Computed values

rhombohedral La2Mg16Ag [R3m] was studied in DFT-r2SCAN, where its mean Bader charge (La) equals 1.16 e and its mean Bader charge (Ag) equals -2.06 e.
Within r2SCAN+rVV10, orthorhombic LaCeSe3 [Pnma] is found to have an electrons per atom (filled shells, Se 4p) of 4.6 and a band centre from the valence band top (filled shells, Se 4p) of -2.89 eV.
trigonal La9Al3N2 [P-3m1] was studied in DFT-r2SCAN, where its electrons outside the atoms per formula unit equals 0.15.
trigonal SrTaTeO6 [P-31c] was studied in DFT-r2SCAN, where its quadrupole coupling size (Ta) equals 368 MHz, its highest NQR line (Ta) equals 78.9 MHz, its field gradient Vzz (Te) equals 0.92 ×10²¹ V/m², its field gradient's asymmetry (Te) equals 0.00, its field gradient Vzz (O) equals 7.77 ×10²¹ V/m² and its field gradient's asymmetry (O) equals 0.21.
Within r2SCAN + SOC, orthorhombic Sr2ZnMoN4 [Pmmn] is found to have a valence spin splitting of 0.00 meV, a valence spin splitting coefficient α of 0.00 eV Å, a conduction spin splitting of 0.00 meV and a conduction spin splitting coefficient α of 0.00 eV Å.
tetragonal BaCe2NiS5 [I4/mcm] was studied in DFT-r2SCAN, where its electron density of states mass equals 7.6 m_e, its effective density of conduction states at 300 K equals 5.3e+20 per cm³, its distance to the next conduction band of its spin equals 0.00 eV, its hole density of states mass equals 26 m_e, its effective density of valence states at 300 K equals 3.2e+21 per cm³ and its distance to the next valence band of its spin equals 0.00 eV.
Within DFT-r2SCAN, triclinic BaSr6 [P-1] is found to have a nearest neighbours (Sr–Sr) of 4.16 Å and a nearest neighbours (Ba–Ba) of 4.23 Å.
Within r2SCAN+rVV10, rhombohedral K4SnCl6 [R-3c] is found to have a field gradient Vzz (Sn) of -0.70 ×10²¹ V/m², a field gradient's asymmetry (Sn) of 0.00, a field gradient Vzz (Cl) of 4.32 ×10²¹ V/m², a field gradient's asymmetry (Cl) of 0.30, a quadrupole coupling size (Cl) of 8.54 MHz and a highest NQR line (Cl) of 4.33 MHz.